Sr₂Au₂In [P4/mbm, #127] | r2SCAN meta-GGA | intensity reflection coefficient at 450 nm: 52 % | intensity reflection coefficient at 550 nm: 52 % | intensity reflection coefficient at 633 nm: 52 % | intensity reflection coefficient at 650 nm: 52 %
Sc5IrPt2 [Pbam] | r2SCAN meta-GGA | intensity reflection coefficient at 450 nm: 40 % | intensity reflection coefficient at 550 nm: 48 % | intensity reflection coefficient at 633 nm: 52 % | intensity reflection coefficient at 650 nm: 53 %
Sc3Ru2Cu [Cmmm] | r2SCAN meta-GGA | intensity reflection coefficient at 450 nm: 41 % | intensity reflection coefficient at 550 nm: 45 % | intensity reflection coefficient at 633 nm: 47 % | intensity reflection coefficient at 650 nm: 47 %
La₄Pt₂Ga₅ [P2/m, #10] | r2SCAN meta-GGA | intensity reflection coefficient at 450 nm: 49 % | intensity reflection coefficient at 550 nm: 55 % | intensity reflection coefficient at 633 nm: 61 % | intensity reflection coefficient at 650 nm: 62 %